Simulation summary

crystal & space group & system & theory & remark & result \\
\hline
monoclinic NbV$_2$Ga$_2$ (0 0 1) surface & C2/m & d$_{slab}$ = 14.5 Å & DFT (r2SCAN) & doubtful: the cells may be in different spin or electronic states, so their differences needn't come from the stated change & density of states within about 0.2 eV of the Fermi level 0.797 states/eV per atom \\
Ti2MoCu & Fm-3m & - & DFT (r2SCAN) & - & density of states within about 0.2 eV of the Fermi level 0.777 states/eV per atom; mean Fermi velocity 3.580 10⁵ m/s \\
tetragonal LaPdAuSn$_2$ & P4/nmm & - & MGGAC & - & density of states within about 0.2 eV of the Fermi level 0.378 states/eV per atom \\
VCoAs & - & (110) slab, ~8 Å thick, indexed on the ordered crystal's axes, outermost Co replaced by Ru & DFT (r2SCAN) & - & density of states within about 0.2 eV of the Fermi level 0.171 states/eV per atom; spin polarisation near the Fermi level 1.66 %; largest spin moment on one atom 0.731 μB \\
W3Si4 & I4/mmm & (100) surface, 4.8 Å film & hybrid DFT (HSE06) & - & density of states within about 0.2 eV of the Fermi level 0.474 states/eV per atom \\
monoclinic La$_2$FeCoCGe$_2$ & Cm & - & OFR2 & - & density of states within about 0.2 eV of the Fermi level 0.612 states/eV per atom \\
trigonal Pd$_2$In$_3$ (11-20) surface & P-3m1 & d$_{slab}$ = 9.1 Å & DFT (r2SCAN) & - & density of states within about 0.2 eV of the Fermi level 0.381 states/eV per atom \\
orthorhombic La$_5$Ga$_2$ (1 0 0) surface & Ibam & d$_{slab}$ = 7.9 Å & DFT (r2SCAN) & - & density of states within about 0.2 eV of the Fermi level 1.411 states/eV per atom \\
rhombohedral Sc$_3$IrO (10-10) surface & R-3c & d$_{slab}$ = 5.3 Å & DFT (PBEsol) & - & density of states within about 0.2 eV of the Fermi level 0.858 states/eV per atom \\
rhombohedral BaPb$_3$ (0001) surface & R-3m & d$_{slab}$ = 14.3 Å & DFT-LDA & - & density of states within about 0.2 eV of the Fermi level 0.510 states/eV per atom \\
tetragonal Pt$_2$Ag$_3$ (1 0 1) surface & I4/mmm & d$_{slab}$ = 11.0 Å & DFT (PBEsol) & - & density of states within about 0.2 eV of the Fermi level 0.512 states/eV per atom \\
Mg$_4$Pt$_2$Ga$_3$ & - & (100) slab, ~14 Å thick, indexed on the ordered crystal's axes, outermost Mg replaced by Al & DFT (r2SCAN) & - & density of states within about 0.2 eV of the Fermi level 0.306 states/eV per atom \\
orthorhombic Sc$_2$SbSe & Pmmn & - & DFT (r2SCAN) & - & density of states within about 0.2 eV of the Fermi level 0.436 states/eV per atom \\
monoclinic Rh$_5$Cu (0 1 0) surface & C2/m & d$_{slab}$ = 7.5 Å & BEEF-vdW & - & density of states within about 0.2 eV of the Fermi level 1.798 states/eV per atom \\
trigonal ordered LaAgSi$_{0.5}$Sn$_{0.5}$ (11-20) surface & P3m1 & d$_{slab}$ = 9.3 Å & hybrid DFT (HSE06) & doubtful & density of states within about 0.2 eV of the Fermi level 0.250 states/eV per atom \\
Co3Ag & P-6m2 & (11-20) surface, 6.4 Å film & DFT (r2SCAN) & - & density of states within about 0.2 eV of the Fermi level 0.698 states/eV per atom; spin polarisation near the Fermi level -57.80 %; largest spin moment on one atom 2.115 μB \\
monoclinic TiNbCN (1 0 0) surface & C2/m & d$_{slab}$ = 8.7 Å & DFT (r2SCAN) & - & density of states within about 0.2 eV of the Fermi level 0.399 states/eV per atom \\
BaAg & - & (010) slab, thickness ≈ 10 Å & DFT (PBEsol) & - & density of states within about 0.2 eV of the Fermi level 0.723 states/eV per atom \\
WRu12 & Im-3 & (001) surface, 3.6 Å film & HISS & - & density of states within about 0.2 eV of the Fermi level 0.572 states/eV per atom \\
hexagonal Bi (10-10) surface & P6$_3$/mmc & d$_{slab}$ = 9.3 Å & GAM & doubtful & density of states within about 0.2 eV of the Fermi level 0.301 states/eV per atom \\
orthorhombic TiNiP (0 0 1) surface & Pnma & d$_{slab}$ = 6.9 Å & hybrid DFT (HSE06) & doubtful: the cells may be in different spin or electronic states, so their differences needn't come from the stated change & density of states within about 0.2 eV of the Fermi level 0.273 states/eV per atom \\
orthorhombic Ti$_6$CrGa$_5$ (0 0 1) surface & Immm & d$_{slab}$ = 12.0 Å & DFT (PBEsol) & - & density of states within about 0.2 eV of the Fermi level 1.012 states/eV per atom \\
orthorhombic LaCo$_2$Ga$_5$ (0 1 0) surface & Immm & d$_{slab}$ = 10.2 Å & MS-B86bl & - & density of states within about 0.2 eV of the Fermi level 0.518 states/eV per atom \\
tetragonal ThAsS (1 0 1) surface & P4/nmm & d$_{slab}$ = 3.6 Å & r2SCAN+D4 & - & density of states within about 0.2 eV of the Fermi level 0.827 states/eV per atom \\